Computed values

ordered Rb0.5K0.5LaMg2O4 in I4/mmm; MACE-MPA-0 (machine-learned potential); bulk modulus: 61 GPa